Calculated properties

r2SCAN predicts that ordered CrSn1.5Ge0.5 (space group Amm2) has an average distance from Ge to its 14 nearest neighbors of 3.030 Å.